First-principles data

At the DFT (PBEsol) level, tetragonal Rb₂CaH₄ in I4/mmm (-3% biaxial strain in the (110) plane, other dimensions held) shows a harmonic mean of the directional hole effective masses of 1.201 m0, a strain energy per atom of 6.343 meV per atom and an average of the two in-plane principal stresses (tension taken as positive) of -1.646 GPa.
At the mBJ level, rhombohedral Mg₃ScGaO₆ in R3m shows a me* of 0.67 m0.
At the r²SCAN+rVV10 level, monoclinic PbSn₃O₄ in Cm (at 2 GPa) shows a harmonic mean of the directional hole effective masses of 0.910 m0.
At the HSE06 hybrid DFT level, CaBaTi2O6 in Pmm2 shows a calculated bandgap energy of 3.49 eV.